First-principles data

Q: What does DFT (PBE) give for WHfS₅ (space group I4mm, tetragonal) (at 2 GPa)?
A: The lattice constant a is 6.503 Å, the lattice constant c is 11.14 Å, the density is 3.686 g/cm³, the mean distance to the nearest neighbour is 2.273 Å, the shortest distance from S to its first shell of neighbours is 2.193 Å and the longest distance from S to its first shell of neighbours is 2.418 Å.

Q: What does DFT (PBEsol) give for MnNbC (space group I-4m2, tetragonal)?
A: The density of states within about 0.2 eV of the Fermi level is 0.714 states/eV per atom, the spin polarisation near the Fermi level is -22.07 % and the largest spin moment on one atom is 2.156 μB.